Calculated properties

Q: What does DFT (PBEsol) give for Sr2Hf2SiCl5 (space group No. 71) ((010) biaxial strain, ε = +1%)?
A: The maximum distance from Si to its first-shell neighbors is 2.542 Å and the perpendicular strain ε⊥ along the (010) normal is -0.659 %.

Q: What does DFT (LDA) give for EuZnSiSe4 (space group Ama2)?
A: The maximum distance from Si to its first-shell neighbors is 2.313 Å.

Task: estimate the DFT (PBEsol) result for SnGe2SiO8 (space group No. 65) (-0.5% uniaxial strain parallel to [100]).
Answer: maximum distance from Si to its first-shell neighbors 1.882 Å and average transverse strain 0.064 %

Q: What does DFT (PBE) give for PtNi3Si4 (space group No. 4) (+4.5% uniaxial strain parallel to [001])?
A: The maximum distance from Si to its first-shell neighbors is 2.874 Å and the average transverse strain is -1.796 %.